With PBEsol, we obtain for tetragonal BeCdGe2P4 (No. 82) an E_f of -0.16 eV per atom.

Calculations on Ge2BiSbTe6 (Cm) with mBEEF (remark: doubtful: it includes the strain energy of another functional's geometry) yield an E_f of -0.04 eV per atom.

With RPA@r²SCAN, we obtain for tetragonal CuNbRu2 (No. 123) an E_f of -0.07 eV per atom.

Calculations on monoclinic Ge2Mo3Si4 (No. 5) with PBEsol yield an E_f of -0.43 eV per atom.

With PBEsol, we obtain for GaAlSTeSe (P1) (P1 order with 43% unlike pairs) an E_f of -0.60 eV per atom.

With MACE-MPA-0 (machine-learned potential), we obtain for cubic Cr7Ge (No. 200) an E_f of -0.01 eV per atom.

Calculations on monoclinic C2H9N4O4P (No. 9) with SevenNet-0+D3(BJ) (machine-learned potential) yield an E_f of -0.85 eV per atom.

Calculations on rhombohedral CsO3Ru (No. 166) with SevenNet-l3i5 (machine-learned potential) yield an E_f of -1.10 eV per atom.